r2SCAN+D4 predicts that trigonal B$_{24}$LiN$_{24}$ (P$\bar{3}$1m, trigonal) has an exfoliation energy (E$_{exf}$) of 37.0 meV/Å^2 and an E$_{exf}$ (no vdW term) of 20.6 meV/Å^2.

r2SCAN+U+rVV10 predicts that TlCu(SO₄)(OH) (P2₁/m, monoclinic) has an exfoliation energy (E$_{exf}$) of 25.8 meV/Å^2.

r2SCAN+D4 gives tetragonal SeTa$_2$ (P4/nmm, tetragonal) an exfoliation energy (E$_{exf}$) of 25.1 meV/Å^2 and an E$_{exf}$ (no vdW term) of 9.2 meV/Å^2.

r2SCAN+rVV10 predicts that tetragonal O$_8$Pr$_7$Te$_2$ (I4mm, tetragonal) has an exfoliation energy (E$_{exf}$) of 47.6 meV/Å^2 and an E$_{exf}$ (no vdW term) of 38.3 meV/Å^2.